Calculated properties

Within SCAN, a sheet of TlI is found to have a VBM depth below vacuum of 5.5 eV.
Within PBEsol, Mo4FeNiB4 (C2/m) is found to have a formation energy per atom of -0.5 eV atom⁻¹.